1. Al4HfZrC5 (R3m), N substituting for C (site 4 of 5), 6.67% N: DFT (PBEsol) lattice parameter a 3.308 Å, c-axis lattice parameter 40.71 Å, avg. dopant–NN distance (5 neighbors) 2.047 Å, relative change in volume per atom -0.855 %
2. In$_4$AlAs$_5$ (010) surface (Cm), 4.3 Å thick film: HSE06 hybrid DFT calculated minimum vertical band gap 2.320 eV
3. CoCu (P63/mmc), (10-10) surface, 8.5 Å film: DFT (PBEsol) nearest-neighbor distance averaged over all atoms 2.413 Å, film thickness measured between the outermost atomic centers 7.277 Å, minimum nearest-neighbour distance 2.314 Å
4. CoI2 (P-3m1), sheet, 1 layer: DFT-LDA calculated bandgap energy 0.00 eV
5. InGaAl2Sb4 (Cm): r2SCAN meta-GGA cell volume per atom 30.7 Å³/atom
6. ε-indium(II) selenide, isolated sheet, 1L: PET-OMat-S+D3(BJ) (machine-learned potential) cleavage energy 0.31 J m-2
7. Ti3AlC2 (P63/mmc): r2SCAN meta-GGA DOS near E$_F$ (about ±0.4 eV) 0.300 states/eV per atom
8. ZrNbW$_2$N$_4$ (Pmm2), neutral H in an interstitial position, 32-atom host supercell: r2SCAN meta-GGA (remark: doubtful) DOS near E$_F$ (about ±0.4 eV) 0.283 states/eV per atom